First-principles data

Crystal; Space group; Case; measured; Method; Result
AgGaTe2; I-42d; -; density 6.05 g/cm³ (chalcopyrite, X-ray), cohesive energy 2.81 eV per atom (mass spectrometry); r2SCAN meta-GGA; "density 5.85 g/cm³; energy above competing phases -40 meV/atom; cohesive energy 2.90 eV/atom"
AcNi2Ge; R-3m; -; -; r2SCAN meta-GGA; "density 9.06 g/cm³; energy above competing phases -6 meV/atom; cohesive energy 4.70 eV/atom; states at Fermi level 0.60 per eV per atom"
eta′-Cu₆Sn₅; -; -; Cu6Sn5 (η, P63/mmc): density 8.27 g/cm³; r2SCAN meta-GGA; "density 8.33 g/cm³; energy above competing phases 18 meV/atom; cohesive energy 3.57 eV/atom; states at Fermi level 0.30 per eV per atom"
orthorhombic TcAl₆; #63; -; density 3.83 g/cm³ (X-ray); r2SCAN meta-GGA; "density 3.89 g/cm³; cohesive energy 4.26 eV/atom; states at Fermi level 0.219 per eV per atom"
orthorhombic Pd₃Bi₂As; #36; -; -; r2SCAN meta-GGA; "density 10.95 g/cm³; energy above competing phases 10 meV/atom; cohesive energy 3.60 eV/atom; states at Fermi level 0.40 per eV per atom"
monoclinic Ga₁₁AlSi₃₆C₃₆N₁₂; #8; -; -; r2SCAN meta-GGA; "density 3.96 g/cm³; energy above competing phases 49 meV/atom; cohesive energy 5.98 eV/atom"
triclinic Hf₃Ni₇; #2; -; -; r2SCAN meta-GGA; "density 11.87 g/cm³; energy above competing phases 37 meV/atom; cohesive energy 5.65 eV/atom; states at Fermi level 0.60 per eV per atom"
TiTa5C6; C2/m; -; -; r2SCAN meta-GGA; "density 12.94 g/cm³; energy above competing phases 1 meV/atom; cohesive energy 8.25 eV/atom; states at Fermi level 0.29 per eV per atom"
monoclinic Pt₇Ag₄; #12; -; -; r2SCAN meta-GGA; "density 17.10 g/cm³; energy above competing phases 26 meV/atom; cohesive energy 4.69 eV/atom; states at Fermi level 0.74 per eV per atom"
tetragonal Fe₄CoAl₅; #123; no spin; -; r2SCAN meta-GGA; "density 6.06 g/cm³; cohesive energy 4.30 eV/atom; states at Fermi level 1.162 per eV per atom"
hexagonal LiBaAs; #187; -; -; r²SCAN+rVV10; "density 4.53 g/cm³; energy above competing phases 44 meV/atom; cohesive energy 3.45 eV/atom"
monoclinic NiIrGe₂; #11; -; -; r2SCAN meta-GGA; "density 11.22 g/cm³; energy above competing phases 15 meV/atom; cohesive energy 5.19 eV/atom; states at Fermi level 0.21 per eV per atom"
tetragonal Ba₂ErO₃Cl; #129; no spin; -; r2SCAN meta-GGA; density 6.19 g/cm³
orthorhombic Sc₂Al₃; #43; -; -; r²SCAN+rVV10; "density 2.97 g/cm³; energy above competing phases 57 meV/atom; cohesive energy 4.39 eV/atom; states at Fermi level 0.72 per eV per atom"
Li3RhH4; Cmcm; -; -; r2SCAN meta-GGA; "density 2.90 g/cm³; energy above competing phases -15 meV/atom; cohesive energy 2.91 eV/atom"
tetragonal La₄Ge₂Sb; #122; -; -; r2SCAN meta-GGA; "density 6.35 g/cm³; energy above competing phases 8 meV/atom; cohesive energy 4.81 eV/atom; states at Fermi level 0.84 per eV per atom"
orthorhombic Ga₂V₃O₈; #64; -; -; r²SCAN+rVV10; "density 5.08 g/cm³; energy above competing phases 42 meV/atom; cohesive energy 5.82 eV/atom"
PON; I212121; -; -; r2SCAN meta-GGA; "density 2.73 g/cm³; energy above competing phases -57 meV/atom; cohesive energy 4.94 eV/atom"
triclinic Y₁₇Zr₆VO₃₆; #1; -; -; r2SCAN meta-GGA; "density 5.20 g/cm³; energy above competing phases 91 meV/atom; cohesive energy 7.17 eV/atom"
monoclinic In₃AsS₃; #8; -; -; r²SCAN+rVV10; "density 4.47 g/cm³; energy above competing phases 73 meV/atom; cohesive energy 3.47 eV/atom"
monoclinic Ti₅Rh₆In; #10; -; -; r²SCAN+rVV10; "density 9.03 g/cm³; energy above competing phases 11 meV/atom; cohesive energy 5.97 eV/atom; states at Fermi level 0.47 per eV per atom"
weberite-type La₃TaO₇; -; -; -; r²SCAN+rVV10; "density 7.23 g/cm³; energy above competing phases -51 meV/atom; cohesive energy 7.42 eV/atom"
chalcopyrite zinc silicon arsenide; -; -; density 4.7 g/cm³ (chalcopyrite); r²SCAN+rVV10; "density 4.75 g/cm³; energy above competing phases -111 meV/atom; cohesive energy 3.42 eV/atom"
CaAgP; P63/mmc; -; -; r2SCAN meta-GGA; "density 4.75 g/cm³; energy above competing phases 24 meV/atom; cohesive energy 3.63 eV/atom"
cubic ZnCr₂O₄ (zinc chromite); #227; -; density 5.3 g/cm³ (cubic spinel, specific gravity); r²SCAN+U; "density 5.36 g/cm³; energy above competing phases -66 meV/atom"
orthorhombic TaTe₃; #63; -; -; r²SCAN+rVV10; "density 8.71 g/cm³; energy above competing phases 15 meV/atom; cohesive energy 4.29 eV/atom; states at Fermi level 0.43 per eV per atom"
Sc2PtSi; Amm2; -; -; DFT-LDA; "density 7.40 g/cm³; energy above competing phases 25 meV/atom; states at Fermi level 0.50 per eV per atom"
spinel manganese chromite; -; -; density 4.97 g/cm³ (cubic, 293 K); r²SCAN+U+rVV10; "density 4.95 g/cm³; energy above competing phases -45 meV/atom"
tetragonal ordered Mg₀.₅Cd₀.₅SnP₂; #82; -; -; r2SCAN meta-GGA; "density 4.09 g/cm³; energy above competing phases -1 meV/atom; cohesive energy 3.15 eV/atom"
orthorhombic Hf₂ZrAlN; #63; -; -; r2SCAN meta-GGA; "density 9.62 g/cm³; energy above competing phases 1 meV/atom; cohesive energy 6.42 eV/atom; states at Fermi level 0.47 per eV per atom"
triclinic TeSO₅; #2; -; -; r2SCAN meta-GGA; "density 4.12 g/cm³; energy above competing phases -14 meV/atom; cohesive energy 3.98 eV/atom"
tetragonal Mn₂CoGe₅; #118; -; -; r2SCAN meta-GGA; "density 7.63 g/cm³; energy above competing phases 199 meV/atom; cohesive energy 3.75 eV/atom; states at Fermi level 0.24 per eV per atom"